- MnAlGe, (100) surface slab, thickness: approx. 10 Å: vdW-DF2 net magnetization 0.77 μB per atom
- Fe$_9$In$_2$GeC$_3$ [No. 164]: DFT (PBEsol) net magnetization 0.56 μB per atom
- Fe2CoO3, (001) film, about 13 Å thick: DFT (PBEsol) net magnetization 1.83 μB per atom
- Ni3Fe, (111) film, about 10 Å thick: LDA (VWN) net magnetization 1.20 μB per atom
- HfTi2VO8 [Cm]: TPSS net magnetization 0.08 μB per atom
- Y$_4$Ti$_3$NiO$_{12}$ [No. 2]: DFT (PBE) (remark: not the ground state; doubtful) net magnetization 0.12 μB per atom
- MnFeTe$_2$ [No. 164], (10$\bar{1}$0) surface plane, 7.2 Å thick: DFT-LDA net magnetization 1.33 μB per atom
- Co$_4$Pd [No. 71], (010) surface plane, 7.1 Å thick: PW91 net magnetization 1.51 μB per atom
- PdNi$_3$ [No. 59], (100) surface plane, 6.2 Å thick: DFT-LDA net magnetization 0.60 μB per atom
- MnCo2Pd [P4mm], (110) surface, 3.9 Å film: DFT (PBE) net magnetization 2.00 μB per atom
- Rb2NaCoF6 [Fm-3m], (110) surface, 6.1 Å film: rSCAN net magnetization 0.40 μB per atom
- K$_5$NaMnCl$_8$ [No. 71]: HSE06 hybrid DFT net magnetization 0.33 μB per atom
- HfTiV$_2$O$_8$ [No. 6]: DFT (PBEsol) net magnetization 0.17 μB per atom
- CoNi$_3$B$_2$ [No. 42], (110) surface plane, 7.2 Å thick: WC net magnetization 0.15 μB per atom
- Co3Si [P63/mmc], (0001) surface, 5.9 Å film: DFT (PBEsol) net magnetization 0.93 μB per atom
- L10 MnGa: DFT (PBEsol) net magnetization 1.27 μB per atom
- MnB$_2$ [No. 191], (11$\bar{2}$0) surface plane, 4.5 Å thick: DFT (PBE) (remark: not the ground state) net magnetization 0.67 μB per atom
- CoCuAl [No. 216], (110) surface plane, 9.7 Å thick: r2SCAN meta-GGA net magnetization 0.43 μB per atom
- CoNiCu [No. 12], (100) surface plane, 18.3 Å thick: DFT-LDA net magnetization 0.69 μB per atom
- MnPBr [No. 29]: DFT-LDA (remark: not the ground state) net magnetization 0.33 μB per atom
- hcp Gd, (0001) surface plane, 5.8 Å thick: DFT (PBE) net magnetization 7.67 μB per atom
- FeCoNi$_2$ [No. 47], (110) surface plane, 8.0 Å thick: DFT (PBE) net magnetization 1.42 μB per atom
- NbMn$_2$Al [No. 225], (110) surface plane, 6.4 Å thick: DFT (PBE) net magnetization 0.94 μB per atom
- VPtSi [No. 216], (110) surface plane, 10.2 Å thick: DFT (PBEsol) (remark: doubtful) net magnetization 0.18 μB per atom